compound, space group, functional, remark, result
cesium silver telluride CsAgTe, #187, DFT-LDA, -, hole conductivity effective mass (directional harmonic mean) 0.228 m0
Cs3SO4H, P-43m, DFT (r2SCAN), -, hole conductivity effective mass (directional harmonic mean) 0.594 m0
BaPtTeO6, #149, DFT (r2SCAN), doubtful, hole conductivity effective mass (directional harmonic mean) 3.966 m0
potassium sodium zinc phosphide KNaZn2P2, #99, DFT (r2SCAN), doubtful, hole conductivity effective mass (directional harmonic mean) 0.516 m0
La2TeSeO6F2, #1, DFT (r2SCAN), -, hole conductivity effective mass (directional harmonic mean) 2.270 m0; frequency of the highest optical mode at Γ in the computed cell 832.2 cm-1; mixing enthalpy with respect to P-1 LaSeO3F and P-1 LaTeO3F -0.301 meV atom⁻¹
TlMgInI2Br4, C2, DFT-LDA, -, hole conductivity effective mass (directional harmonic mean) 0.766 m0
Ca2Ti2SnSiO10, C2, r2SCAN+D3(BJ)-ATM, doubtful, hole conductivity effective mass (directional harmonic mean) 1.876 m0
magnesium cadmium zinc telluride Mg2Cd2ZnTe5, #119, DFT (r2SCAN), -, hole conductivity effective mass (directional harmonic mean) 0.344 m0
KBeSb, P-6m2, DFT-LDA, -, hole conductivity effective mass (directional harmonic mean) 0.310 m0
CsNaZnS2, C2/c, DFT (r2SCAN), -, hole conductivity effective mass (directional harmonic mean) 0.906 m0
SiPtO4, I41md, SG4, -, hole conductivity effective mass (directional harmonic mean) 1.599 m0
sodium gold chloride Na4AuCl3, #221, EV93, doubtful, hole conductivity effective mass (directional harmonic mean) 2.759 m0